Calculated properties

Crystal & Symmetry & Case & Method & Remark & Result \\
\hline
In2Al2P3Sb & Amm2 & - & r²SCAN & - & formation energy -0.41 eV atom⁻¹ \\
ordered Ga0.5Al0.5Bi & I-42d & - & PET-OMat-S (machine-learned potential) & - & volume per atom 33.8 Å³ per atom \\
Au4 Ba1 Ca1 Mg2 Sn2 & C222 & - & HSE & - & formation energy -0.59 eV atom⁻¹ \\
S2 Se4 Si1 Sn2 & P3m1 & under an applied pressure of 3 GPa & HSE06+D3 & - & cell length a 3.593 Å; lattice constant c 17.41 Å; calculated density 5.505 g/cm³; average nearest-neighbour interatomic distance 2.544 Å; distance from sulfur to the closest atom in its first coordination shell 2.404 Å; longest center-to-vertex distance in the S coordination polyhedron 2.542 Å \\
Lu & P63/mmc & +3% biaxial strain in the (11-20) plane, other dimensions held & HSE & without LO-TO splitting & maximum zone-center phonon frequency (no LO-TO splitting) 110 cm^-1 \\
Au1 Li1 Mg1 Ti1 & F-43m & - & HSE & doubtful: it includes the strain energy of another functional's geometry & formation energy -0.29 eV atom⁻¹ \\
FeOsRhGe & F-43m & - & LDA & - & D(E) averaged from about 0.2 eV below to about 0.2 eV above E_F 0.939 states/eV per atom; mean magnitude of the group velocity on the Fermi surface 2.379 10⁵ m/s; spin polarization near E_F -46.82 %; largest on-site spin moment 2.890 Bohr magnetons \\
ordered InSe0.75S0.25 & R3m & under an applied pressure of 2 GPa & PET-MAD-S 1.6+D3(BJ) (machine-learned potential) & without LO-TO splitting & maximum zone-center phonon frequency (no LO-TO splitting) 287 cm^-1 \\